DFT results

Within SevenNet-l3i5 (machine-learned potential), a neutral vacancy on the Al sublattice (VAl) (next to 3 As and 1 P) in rhombohedral In2Al2P3As [R3m] (32 atoms per supercell, pure elements as reference) is found to have a defect formation enthalpy ΔHf of 2.81 eV.
Within vdW-DF-cx, a neutral vacancy on the Cd sublattice (VCd) in hexagonal CdZn2Se3 [P63mc] (48 atoms per supercell, pure elements as reference) (remark: doubtful: it includes the strain energy of another functional's geometry) is found to have a defect formation enthalpy ΔHf of 2.52 eV.
A neutral vacancy on the Au sublattice (VAu) in rhombohedral KRb2Au3Sb2 [R-3m] (32 atoms per supercell, pure elements as reference) was studied in PET-OMat-S (machine-learned potential), where its defect formation enthalpy ΔHf equals 0.78 eV.
A neutral Sb-on-In antisite (next to 1 P and 3 Sb) in In2PSb [P3m1] (36-atom cell, from the pure elements) was studied in DFT (PBE) (remark: doubtful), where its defect formation enthalpy ΔHf equals 1.29 eV.
Within DFT (PBEsol), a neutral Ga-on-Al antisite in GaAlP2 [I-42d] (32-atom cell, from the pure elements) is found to have a defect formation enthalpy ΔHf of 0.33 eV.
Within rSCAN, a neutral vacancy on the Te sublattice (VTe) in a sheet of WSeTe (36 atoms per supercell, pure elements as reference) (remark: doubtful: it includes the strain energy of another functional's geometry) is found to have a defect formation enthalpy ΔHf of 2.11 eV.
Within DFT (PBE), neutral Li at an interstitial site (Li(i)) in trigonal WMoSeTe3 [P3m1] (24 atoms per supercell, pure elements as reference) (remark: doubtful: it includes the strain energy of another functional's geometry) is found to have a defect formation enthalpy ΔHf of -0.10 eV.
Within DFT (PBE), a neutral vacancy on the N sublattice (VN) in rhombohedral Ti2CN [R-3m] (28 atoms per supercell, pure elements as reference) (remark: doubtful: it includes the strain energy of another functional's geometry) is found to have a defect formation enthalpy ΔHf of 2.28 eV.
A neutral H interstitial in C16 Zr2Ni [I4/mcm] (24-atom cell, Ni-rich) was studied in DFT (PBE), where its defect formation enthalpy ΔHf equals -0.65 eV.
Within DFT (PBEsol), a neutral Na vacancy in Na2CdSn [P63/mmc] (32-atom cell, from the pure elements) (remark: doubtful) is found to have a defect formation enthalpy ΔHf of 0.55 eV.
Within MACE-MPA-0 (machine-learned potential), a neutral vacancy on the Se sublattice (VSe) in a sheet of Zr3S4Se2 (27 atoms per supercell, pure elements as reference) is found to have a defect formation enthalpy ΔHf of 2.06 eV.
A neutral Hf antisite on the Zr site (HfZr) (next to 6 N) in trigonal HfZr2CN2 [P3m1] (24 atoms per supercell, pure elements as reference) was studied in PET-OMAD-S (machine-learned potential), where its defect formation enthalpy ΔHf equals -0.04 eV.